ordered Hf0.5Zr0.5O2 (Pc), W_Hf-N_O, polar orthorhombic phase, Hf and Zr in alternate (001) planes, charge -1, spin 1, on the O site with 2 Hf and 2 Zr at a mean 2.19 Å, about C1 symmetry, nucleus: Zr with 6 O at 2.07 to 2.27 Å and 1 N at 2.09 Å, 3.4 Å from the atom with the most spin by PBEsol on HSE06 geometries (remark: hardly checked against measurements for such a metal; the isotropic part lacks core polarization) -> ⁹¹Zr dipolar hyperfine term T (A∥ = a_iso + 2T) 0.53 MHz
monoclinic ZrO2, v_O-Mg_Zr, charge -1, spin 1/2, on the O site with 3 Zr at a mean 2.09 Å, about C1 symmetry, nucleus: Zr with 7 O at 2.06 to 2.27 Å, 3.4 Å from the atom with the most spin by r²SCAN on HSE06 geometries (remark: hardly checked against measurements for such a metal; the orbital term is left out, and may be large; the isotropic part lacks core polarization; in a test radical the isotropic part was over 25% off the all-electron value) -> ⁹¹Zr dipolar hyperfine term T (A∥ = a_iso + 2T) 0.49 MHz